| Crystal | Space group | System | Method | Remark | Activation energy for vacancy-mediated diffusion at equilibrium, referenced to the most stable site [eV] |
|---|---|---|---|---|---|
| aluminium | Fm-3m, #225 | W impurity | optB86b-vdW on r2SCAN geometries | the same calculation in r2SCAN missed its lab check on differences between solutes | 2.91 |